Computed values

crystal & space group & method & remark & E_f [eV per atom] \\
\hline
Mg-Rh compound Mg2Rh & P-3m1 & MS1 & - & -0.35 \\
magnesium copper oxide MgCuO2 & Cmme & OFR2 & doubtful: it includes the strain energy of another functional's geometry & -1.71 \\
Sr2Sn4SbAs3 & Cm & mBEEF & - & -0.53 \\
VTi2SiC4 & P3m1 & AM05 & - & 0.00 \\
niobium indium aluminum carbide Nb4InAlC2 & P-6m2 & DFT-HSE06 & doubtful: it includes the strain energy of another functional's geometry & -0.62 \\
Sc-Ru-Ag compound Sc2RuAg2 & I4/mmm & DFT-r2SCAN & - & -0.47 \\
Ca2Cl3F & Pmn21 & PET-MAD-S 1.6 (machine-learned potential) & - & -3.06 \\
IrCuIn2 & Pmmm & DFT-HSE06 & doubtful: it includes the strain energy of another functional's geometry & -0.10 \\